With PBE0-D3(BJ), we obtain for gaseous FeI3 an energy of the broken-symmetry quartet relative to the sextet of 40.4 kJ/mol.